| Crystal | Symmetry | Case | Theory | Remark | Substitution energy [eV] |
|---|---|---|---|---|---|
| B11 AuTi | - | Mg substitutional on Au, substituted fraction x = 1/16 | MACE-MPA-0 (machine-learned potential) | - | 0.71 |
| AuBiO6Sr2 | C2/m | Y substitutional on Sr, substituted fraction x = 1/10 | optB88-vdW | doubtful: it includes the strain energy of another functional's geometry | -2.03 |
| CsMgTlCl6 | P312 | Se substituting for Cl, 1 in 18 | r2SCAN+D3(BJ)-ATM | - | 2.57 |
| Al5Co2 | P63/mmc | vanadium substitutional on Al (next to 6 Al and 6 Co), substituted fraction x = 1/20 | r2SCAN meta-GGA | - | 0.66 |
| orthorhombic perovskite BaO3Ti | - | Gd substitutional on Ti, substituted fraction x = 1/8 | GGA-PBEsol | - | 2.44 |
| La2YSnN | P2/m | Zr substituting for Y, 1 in 6 | MACE-MPA-0 (machine-learned potential) | - | 0.65 |
| AsHgInSe | R3m | Ti substitutional on In, substituted fraction x = 1/7 | r2SCAN+D3(BJ) | doubtful: the run may have ended in a false, metastable or unconverged electronic or spin state | 0.00 |
| SZn | Cm | C substitutional on S (site 4 of 5), substituted fraction x = 1/20 | r2SCAN+D3(BJ)-ATM | - | 6.39 |